[N12] Sr2AgZn (P4/mmm): density of states within about 0.4 eV of the Fermi energy = 0.734 states/eV per atom